DFT results

| Formula | Symmetry | Case | Functional | Result |
|---|---|---|---|---|
| Pb2HfRuO6 | Fm-3m, #225 | - | GGA-PBE | density of states within about 0.2 eV of the Fermi energy 0.291 states/eV per atom; spin polarization around the Fermi energy -96.73 %; largest atomic spin magnetic moment 1.478 μ_B |
| Ru3Ni | Pmmm | at 7.5 GPa | r²SCAN | density of states within about 0.2 eV of the Fermi energy 1.112 states/eV per atom; Fermi velocity averaged over the Fermi surface 4.046 10⁵ m/s |